DFT results

Task: estimate the AM05 result for RbSbCl3F (#1).
Answer: E_form -1.59 eV per atom

Task: estimate the PET-MAD-S 1.6 (machine-learned potential) result for AuBa2N (#160).
Answer: E_form -0.70 eV per atom

Task: estimate the SCAN result for ordered Hf0.5Ti0.5Al3 (#123) (remark: doubtful: it includes the strain energy of another functional's geometry).
Answer: E_form -0.40 eV per atom

Task: estimate the PBEsol result for Nb2TiZrN2 (#6).
Answer: E_form -1.23 eV per atom

Task: estimate the rVV10 result for Au2Ag2Br3Cl5 (#1).
Answer: E_form -0.52 eV per atom

Task: estimate the PET-OMAD-S (machine-learned potential) result for SbAsP6 (R3).
Answer: E_form 0.08 eV per atom

Task: estimate the MACE-MPA-0 (machine-learned potential) result for Pb3CdS4 (#221).
Answer: E_form -0.49 eV per atom

Q: What does MACE-MPA-0 (machine-learned potential) give for TiNb3Ta2C6 (#156)?
A: The E_form is -0.65 eV per atom.

Q: What does PBEsol give for Ti3N (R-3c)?
A: The E_form is -1.07 eV per atom.

Task: estimate the PBEsol result for GaAl3S3Se3 (#146).
Answer: E_form -0.83 eV per atom

Q: What does HSE06 give for InB3N3P (R3m)?
A: The E_form is -0.12 eV per atom.

Task: estimate the r2SCAN result for CuZn2Al (I-4m2).
Answer: E_form -0.03 eV per atom

Q: What does r2SCAN+D3(BJ) give for Cs2BaZn2Se4 (C2/m) (remark: doubtful: it includes the strain energy of another functional's geometry)?
A: The E_form is -1.40 eV per atom.

Task: estimate the HSE06 result for Mo4Ti (#166).
Answer: E_form -0.13 eV per atom

Q: What does HSE06 give for Rb2KPdF6 (I4/m)?
A: The E_form is -2.27 eV per atom.

Q: What does RPA@r2SCAN give for PbCdRhIr (#216)?
A: The E_form is 0.06 eV per atom.

Task: estimate the r2SCAN result for Au2MgSrGe2 (#164).
Answer: E_form -0.55 eV per atom

Task: estimate the HSE06 result for RhNaSe2 (#160).
Answer: E_form -0.85 eV per atom

Task: estimate the PBEsol result for Cu3SrS4 (#65).
Answer: E_form -0.55 eV per atom

Task: estimate the LDA result for Sn2Bi2Te2S3 (Cm).
Answer: E_form -0.26 eV per atom

Task: estimate the TM result for Ta4NbTiC6 (#12).
Answer: E_form -0.78 eV per atom

Task: estimate the PBEsol result for TaZrPb2O6 (#160).
Answer: E_form -2.31 eV per atom

Task: estimate the PBEsol result for NbTaAsP3 (#8).
Answer: E_form -0.73 eV per atom

Q: What does PBEsol give for InAl4CuO8 (#160)?
A: The E_form is -2.38 eV per atom.

Task: estimate the PBEsol result for ZnCdRb2Sb2 (#187).
Answer: E_form -0.34 eV per atom

Task: estimate the r2SCAN result for NbTa2TiC2 (#6).
Answer: E_form -0.71 eV per atom

Q: What does LAK give for AgBi4LaS8 (#160) (remark: doubtful: it includes the strain energy of another functional's geometry)?
A: The E_form is -0.76 eV per atom.

Task: estimate the PET-OMAD-S (machine-learned potential) result for Hg2Cd2Se3Te (#160).
Answer: E_form -0.33 eV per atom

Task: estimate the PET-OMat-S (machine-learned potential) result for ordered SrSe0.75S0.25 (#221).
Answer: E_form -2.08 eV per atom

Q: What does r2SCAN+D3(BJ) give for Ga5As4Sb (Imm2)?
A: The E_form is -0.38 eV per atom.

Q: What does r2SCAN give for ZnAuPt (#107)?
A: The E_form is -0.32 eV per atom.

Q: What does r2SCAN give for ZnAg2GeTe4 (#82)?
A: The E_form is -0.22 eV per atom.